Simulation summary

Task: estimate the r2SCAN+rVV10 result for antiperovskite La3AlN.
Answer: total magnetic moment per atom 0.0 μB per atom

Q: What does r²SCAN give for Ta3O7F (#65)?
A: The total magnetic moment per atom is 0.0 μB per atom.

Q: What does r2SCAN+rVV10 give for KCo2N2 (I4/mcm)?
A: The total magnetic moment per atom is 0.0 μB per atom.

Task: estimate the r²SCAN result for Sc2CoCuSn2 (#115).
Answer: total magnetic moment per atom 0.0 μB per atom

Task: estimate the rev-vdW-DF2 result for Na5Sn2 (R-3m).
Answer: total magnetic moment per atom 0.0 μB per atom

Q: What does r2SCAN+rVV10 give for BaPdS2 (Cmcm)?
A: The total magnetic moment per atom is 0.0 μB per atom.

Q: What does r²SCAN give for BaRhCu2 (#160)?
A: The total magnetic moment per atom is 0.0 μB per atom.

Q: What does r²SCAN give for YGa3 (#194)?
A: The total magnetic moment per atom is 0.0 μB per atom.

Task: estimate the HSE06 result for LiPa3O8 (#221).
Answer: total magnetic moment per atom 0.0 μB per atom

Task: estimate the r²SCAN result for TiFeNi6 (Fm-3m).
Answer: total magnetic moment per atom 0.7 μB per atom

Task: estimate the r2SCAN+rVV10 result for Bi3ScSe6 (#11).
Answer: total magnetic moment per atom 0.0 μB per atom

Task: estimate the r2SCAN+rVV10 result for La2CoGaO6 (#12).
Answer: total magnetic moment per atom 0.0 μB per atom

Q: What does r2SCAN+rVV10 give for YBiO3 (#161)?
A: The total magnetic moment per atom is 0.0 μB per atom.

Q: What does r²SCAN give for Ti3BiTe (#129)?
A: The total magnetic moment per atom is 0.0 μB per atom.

Q: What does r2SCAN+rVV10 give for Cs4MgCl6 (R-3c)?
A: The total magnetic moment per atom is 0.0 μB per atom.

Q: What does r²SCAN give for Cs2OsO5 (#42)?
A: The total magnetic moment per atom is 0.0 μB per atom.